{"compound": "intermetallic NbRh(110) surface", "space_group": "P4/mmm", "system": "6.0 Å thin film", "method": "r2SCAN", "mean nearest-neighbour distance [Å]": 2.729, "distance between the top and bottom atomic planes of the slab [Å]": 3.875, "minimum nearest-neighbour distance [Å]": 2.726}
{"compound": "D022 TaPd₃(100) surface", "system": "3.9 Å thin film", "method": "PBE", "mean nearest-neighbour distance [Å]": 2.638, "distance between the top and bottom atomic planes of the slab [Å]": 2.642, "minimum nearest-neighbour distance [Å]": 2.598}